According to r²SCAN, a Sb-for-Ge substitution (site 2 of 3) in monoclinic Ge3Si5 [Pm] (1 in 12) (remark: doubtful) has a ΔE_sub of 1.00 eV.